First-principles data

unsupported 8-cation-layer (011) slab cleaved from ferroelectric o-ZrO2 (Pca21), polar c direction, ε∥ = -3% (biaxial), both faces bare | LDA on r2SCAN+rVV10 geometries (remark: not checked against measurements) | relative energy of the identically strained bulk counterpart (unstrained monoclinic P21/c bulk taken as zero) 64.5 meV per cation